Calculated properties

Task: estimate the r²SCAN+rVV10 on r²SCAN geometries result for one impact of a neutral 25 eV Ar atom on β-Si$_3$N$_4$(0001) (clean, reconstructed surface) (perpendicular impact, aimed 1.78 Å laterally from a N atom 0.8 Å beneath the top and 0.46 Å from a Si atom 1.9 Å beneath the top, 0 K slab, at the instant of greatest force on the projectile) (remark: not checked against measurements; one trajectory, not a mean).
Answer: E$_{pot}$ − E$_{pot}$(slab at rest, projectile at ∞) 14.08 eV

Task: estimate the r²SCAN+rVV10 on r²SCAN geometries result for one impact of a neutral 35 eV Ar atom on bare amorphous InGaZnO4 (incident along the normal, aimed at a point 0.1 Å from the middle of the widest gap between the top atoms, on a line that passes 1.13 Å from O 1.8 Å below the top and 1.83 Å from Zn 2.4 Å below the top, slab at 0 K, at the moment of the greatest force on the projectile) (remark: not checked against measurements; one trajectory, not a mean; a learned potential made the glass).
Answer: E$_{pot}$ − E$_{pot}$(slab at rest, projectile at ∞) 18.71 eV

Q: What does RPBE on r²SCAN geometries give for one impact of a neutral 25 eV Kr atom on monolayer hexagonal BN (h-BN), freestanding (incident along the normal, aimed at a point 0.1 Å from the highest B atom, on a line that passes 0.10 Å from B at the top and 1.38 Å from N at the top, slab at 0 K, at the moment of the greatest force on the projectile) (remark: not checked against measurements; one trajectory, not a mean)?
A: The E$_{pot}$ − E$_{pot}$(slab at rest, projectile at ∞) is 10.26 eV.

Q: What does HSE06 on r²SCAN geometries give for one impact of a neutral 25 eV Br atom on bare Si(100), with buckled dimers (p(2×2)) (incident along the normal, aimed at a point 0.1 Å from the highest Si atom, on a line that passes 0.10 Å from Si at the top and 1.82 Å from Si 1.4 Å below the top, slab at 0 K, at the moment of the greatest force on the projectile) (remark: not checked against measurements; one trajectory, not a mean)?
A: The E$_{pot}$ − E$_{pot}$(slab at rest, projectile at ∞) is 4.46 eV.

Task: estimate the PBEsol on r²SCAN geometries result for one impact of a neutral 15 eV Ar atom on Cl-covered monoclinic HfO$_2$($\bar{1}$11) with 2.3 terminal (on-top) and 6.9 bridging Cl per nm² (normally incident, offset 0.1 Å from the centre of the widest interatomic gap at the top, straight-line path 0.14 Å from the O 0.6 Å below the top and 1.89 Å from the Hf 0.1 Å below the top, T$_s$ = 0 K, at maximum projectile force) (remark: not checked against measurements; one trajectory, not a mean).
Answer: E$_{pot}$ − E$_{pot}$(slab at rest, projectile at ∞) 7.88 eV

Task: estimate the PBEsol on r²SCAN geometries result for one impact of a neutral 25 eV Ar atom on Cl/Ge(100)-(2×1) (two Cl per dimer, one on each atom) (normal incidence aimed 0.71 Å from one Ge and 1.29 Å from another, these lying 2.6 Å and 4.0 Å below the top respectively, slab at 0 K, at F$_{max}$ on the projectile) (remark: not checked against measurements; one trajectory, not a mean).
Answer: E$_{pot}$ − E$_{pot}$(slab at rest, projectile at ∞) 16.62 eV

Task: estimate the PBEsol on r²SCAN geometries result for one impact of a neutral 25 eV Ar atom on α-cristobalite SiO2(101) with 4.9 OCH3 per nm² (incident along the normal, aimed at a point 0.1 Å from the highest Si atom, on a line that passes 1.24 Å from H 1.9 Å above the top and 1.33 Å from C 0.8 Å above the top, slab at 0 K, at the moment of the greatest force on the projectile) (remark: not checked against measurements; one trajectory, not a mean).
Answer: E$_{pot}$ − E$_{pot}$(slab at rest, projectile at ∞) 6.54 eV

Q: What does RPBE on r²SCAN geometries give for one impact of a neutral 25 eV H atom on bare MgO(100) (incident along the normal, aimed at a point 0.1 Å from the highest Mg atom, on a line that passes 0.10 Å from Mg at the top and 0.09 Å from O 2.1 Å below the top, slab at 0 K, at the moment of the greatest force on the projectile) (remark: not checked against measurements; the pseudopotentials make the closest collision's repulsion too high; one trajectory, not a mean)?
A: The E$_{pot}$ − E$_{pot}$(slab at rest, projectile at ∞) is 23.77 eV.